First-principles data

Formula & Case & Functional & Remark & Lowest-energy charge state when the Fermi level lies at the monolayer MoS2 valence-band edge [e] & Most stable charge state for EF at the CBM of single-layer MoS2 [e] \\
\hline
an O vacancy with added H near the interface of amorphous SiO2 on monolayer MoS2 & 1.8 Å into the amorphous SiO2 from interface 1 & TASK & one site in one model; shallow levels aren't counted; includes a wider rearrangement of the stack & 1 & 0.00 \\
molybdenum vacancy near the interface of amorphous HfO2 on monolayer MoS2 & 3.0 Å into monolayer MoS2 from interface 1, site bonded to 6 S & r²SCAN+rVV10 & one site in one model; shallow levels aren't counted; includes a wider rearrangement of the stack; the carrier is trapped on other atoms nearby & 4 & -2 \\